Within PBEsol, a (101)-oriented LiNiPdSb surface (P4/nmm, no. 129) (treated as non-magnetic) (remark: perhaps lowered by a distortion) is found to have a surface energy of 1.03 J/m².
a (510)-oriented Se8S surface (C2, no. 5) was studied in r2SCAN+rVV10, where its surface energy equals 0.20 J/m².
a (100)-oriented PbS2 surface (Pa-3, no. 205) was studied in r2SCAN+rVV10, where its surface energy equals 0.23 J/m².
The (011) surface of Mg2AsI6Br (P-1) was studied in r2SCAN, where its surface energy equals 0.11 J/m².
The (110) surface of Na2Sn2S3 (I213) was studied in r2SCAN+rVV10 (remark: may be polar), where its surface energy equals 0.53 J/m².
Within r2SCAN, a (110)-oriented Hg2As3P surface (C2, no. 5) (remark: may be polar) is found to have a surface energy of 0.46 J/m².
The (010) surface of HBO2 (P21) was studied in r2SCAN, where its surface energy equals 0.47 J/m².
a (112)-oriented ZnBi2 surface (P41212, no. 92) was studied in r2SCAN (remark: perhaps lowered by a distortion), where its surface energy equals 0.34 J/m².
a (10-17)-oriented Ti3Nb2C3N2 surface (R-3m, no. 166) was studied in r2SCAN, where its surface energy equals 1.88 J/m².
Within r2SCAN, a (210)-oriented BaSnGe surface (Pnma, no. 62) is found to have a surface energy of 0.40 J/m².
a (0001)-oriented Ta4C3 surface (R3m, no. 160) was studied in r2SCAN, where its surface energy equals 2.81 J/m².
Within r2SCAN+rVV10, a (1-11)-oriented Cs2Rb2Te3S3 surface (P1, no. 1) is found to have a surface energy of 0.26 J/m².
a (010)-oriented Ta3Nb3V2Ir8Ge8 surface (Pm, no. 6) was studied in r2SCAN, where its surface energy equals 2.41 J/m².
a (031)-oriented Zr3Os2AuSb3 surface (Imm2, no. 44) was studied in PBEsol (remark: may be polar), where its surface energy equals 1.60 J/m².
Within r2SCAN, a (10-10)-oriented Zn3GaO3N surface (P3m1, no. 156) (remark: may be polar) is found to have a surface energy of 1.42 J/m².
Within r2SCAN, the (107) surface of Ba3Ag4Ga4 (Immm) is found to have a surface energy of 0.62 J/m².
Within r2SCAN, a (11-20)-oriented Li2CoSi3 surface (P63/mmc, no. 194) (treated as non-magnetic) is found to have a surface energy of 1.13 J/m².
a (130)-oriented HfSn2S4 surface (Pbam, no. 55) was studied in r2SCAN+rVV10 (remark: perhaps lowered by a distortion), where its surface energy equals 0.23 J/m².
a (101)-oriented Bi3TaO7 surface (Cmcm, no. 63) was studied in r2SCAN (remark: perhaps lowered by a distortion), where its surface energy equals 0.54 J/m².
a (110)-oriented LaNi2B2C surface (I4/mmm, no. 139) (treated as non-magnetic) was studied in r2SCAN, where its surface energy equals 1.48 J/m².
Within r2SCAN, a (011)-oriented La4Al2O9 surface (P21/c, no. 14) is found to have a surface energy of 1.12 J/m².
Within r2SCAN+rVV10, a (001)-oriented PbS5 surface (P21/m, no. 11) is found to have a surface energy of 0.15 J/m².
a (211)-oriented Th3P4 surface (I-43d, no. 220) was studied in r2SCAN (remark: may be polar), where its surface energy equals 1.31 J/m².
a (213)-oriented PbP surface (I4mm, no. 107) was studied in r2SCAN, where its surface energy equals 0.33 J/m².
a (0001)-oriented hexagonal Ge2Sb2Te5 surface (P-3m1, no. 164) was studied in r2SCAN+D4, where its surface energy equals 0.12 J/m².
The (001) surface of Fe9Al3S16 (P-4m2) was studied in r2SCAN, where its surface energy equals 0.50 J/m².
Within r2SCAN, the (100) surface of PrIr2Si2 (Pnma) is found to have a surface energy of 1.51 J/m².
The (011) surface of NaScTi15O32 (Pmm2) was studied in r2SCAN (remark: may be polar), where its surface energy equals 0.31 J/m².
a (01-18)-oriented AgTaO3 surface (R-3c, no. 167) was studied in r2SCAN, where its surface energy equals 1.00 J/m².
Within r2SCAN, the (201) surface of LiCaO (P42/mmc) (remark: perhaps lowered by a distortion) is found to have a surface energy of 0.34 J/m².
The (111) surface of NpTa3B4O16 (C222) was studied in r2SCAN, where its surface energy equals 0.78 J/m².
Within r2SCAN, the (110) surface of ErZr2TaRu4 (P4/mmm) is found to have a surface energy of 2.25 J/m².